{"compound": "MgO₁₀Sr₄Ti₃", "space_group": "I4̄m2, No. 119", "method": "GGA-PBEsol", "lattice constant a [Å]": 3.880, "lattice constant c [Å]": 31.06, "density [g/cm³]": 4.819, "mean distance to the nearest neighbour [Å]": 2.093}
{"compound": "Ba2MnVSb4", "space_group": "I-4m2", "system": "-1.5% biaxial strain in the (001) plane", "method": "GGA-PBEsol", "remark": "not the ground state; doubtful", "lattice constant a [Å]": 4.281, "lattice constant c [Å]": 24.81, "density [g/cm³]": 6.339, "mean distance to the nearest neighbour [Å]": 2.975, "shortest distance from Ba to its first shell of neighbours [Å]": 3.481, "longest distance from Ba to its first shell of neighbours [Å]": 3.563}
{"compound": "Na5Cl4Br", "space_group": "R-3m", "system": "-1.5% biaxial strain in the (0001) plane", "method": "GGA-PBEsol", "lattice constant a [Å]": 3.941, "lattice constant c [Å]": 49.68, "density [g/cm³]": 2.510, "mean distance to the nearest neighbour [Å]": 2.804, "shortest distance from Na to its first shell of neighbours [Å]": 2.793, "longest distance from Na to its first shell of neighbours [Å]": 2.900}
{"compound": "InAlO3", "space_group": "R32", "method": "GGA-PBEsol", "lattice constant a [Å]": 5.192, "lattice constant c [Å]": 13.61, "density [g/cm³]": 5.952, "mean distance to the nearest neighbour [Å]": 1.973}